First-principles data

At the GGA-PBEsol level, a neutral Si-on-Zn antisite (Si(Zn)) in tetragonal SrZn4Si3 [No. 123] (32-atom supercell) shows a density of states N(E) averaged over approximately E_F ± 0.4 eV of 0.217 states/eV per atom.